formula & space group & functional & elastic stiffness c33 [GPa] & elastic stiffness c44 [GPa] & ν$_{VRH}$ \\
\hline
RhO2 & P42/mnm & DFT (PBEsol) & 568.4 & 116.4 & 0.334 \\